DFT results

We ran B3LYP-D4/C-PCM with no outer waters on aqueous [Sb(C2H3O2)(OH)5]⁻ (octahedral, singlet, ligand bound by 1 carboxyl O; ligand, in any protonation state: acetate) and found that its bond length r(Sb–O) to the ligand's carboxyl group is 2.140 angstrom, its shortest Sb–OH bond length is 1.986 angstrom and its longest Sb–O(hydroxide) bond length is 2.013 angstrom.